First-principles data

IrO2 [Pa-3], Ge substituting for O, 1 in 32 by DFT-LDA → mean density of states in a window of roughly ±0.4 eV centred on EF 0.596 states/eV per atom